Calculated properties

According to r2SCAN, the recoil ejection of Ge from the surface of clean Si0.5Ge0.5(100)-p(2×2) surface with buckled dimers (kick 50° from the outward normal at a random open azimuth to the Ge atom, which has 2 Ge-Ge and 1 Ge-Si bonds to the surface and is outermost, 1.22 nm² cell at 0 K) (remark: Bader's method divides the host's own bonds unreliably) has a Bader charge on the kicked Ge atom before the kick of 0.06 e, an average net atomic charge (Bader) per Ge atom bonded to it before the recoil is applied of -0.21 e and an average net atomic charge (Bader) per Si atom bonded to it before the recoil is applied of 0.03 e.